Computed values

- amorphous Ga-Zn oxide (Ga:Zn = 2:1), O atom (bonded to 2 Ga and 1 Zn; 2.77 Å from the defect) at an O vacancy (charge +2; the missing O was bonded to 2 Ga and 1 Zn; nearest metals Ga at 1.9 Å, Ga at 2.2 Å, Zn at 2.5 Å, Ga at 3.4 Å and Ga at 3.5 Å): LAK on r²SCAN geometries (remark: such values missed their lab check; a learned potential made the glass) ¹⁷O quadrupolar coupling constant C_Q 4.36 MHz
- amorphous InGaZnO_x (In/Ga/Zn molar ratio 3/2/1), O atom (bonded to 1 In, 1 Ga and 1 Zn at 1.83 to 2.15 Å) (the lower in coupling of 2 such), defect-free, quenched sample 7: r2SCAN (remark: such values missed their lab check; a learned potential made the glass) ¹⁷O quadrupolar coupling constant C_Q 4.45 MHz, ηQ 0.77
- a-Ga-Zn-O (cation ratio Ga:Zn = 5:1), O atom (bonded to 2 Ga and 1 Zn; 3.34 Å from the defect) at interstitial H (charge -1; as H on metal; nearest metals Ga at 1.6 Å, Zn at 2.0 Å, Ga at 3.1 Å, Zn at 3.1 Å and Zn at 3.2 Å): r2SCAN (remark: such values missed their lab check; a learned potential made the glass; usually not the lowest form at this charge; includes a lasting rearrangement of the glass) ¹⁷O quadrupolar coupling constant C_Q 4.89 MHz, ηQ 0.78
- a-In-Ga-O (cation ratio In:Ga = 2:1), O atom (bonded to 4 In; 3.62 Å from the defect) at interstitial H (charge +1; as a hydroxyl; nearest metals Ga at 2.4 Å, In at 2.6 Å, Ga at 2.9 Å, In at 2.9 Å and In at 3.1 Å): r2SCAN (remark: such values missed their lab check; a learned potential made the glass) ¹⁷O quadrupolar coupling constant C_Q -2.49 MHz, ηQ 0.57